Calculated properties

At the DD-r²SCAN level, a complex of substitutional Au and Na at an interstitial site (Au_Si–Naᵢ) in diamond cubic elemental silicon in Fd-3m (net spin 0 μB at charge 0 and 1 μB at charge -1, in a metastable form at charge 0) (remark: the spin is unsure; a lower electronic state was found; the carrier changes its orbital on the way; such barriers missed their lab check, and real ones can be far lower) shows a ΔEb for electron capture, q = 0 (classical, from potential energy curves along the configuration coordinate) of 0.53 eV and a Marcus barrier for conduction-band electron capture by the 0 charge state of 0.15 eV.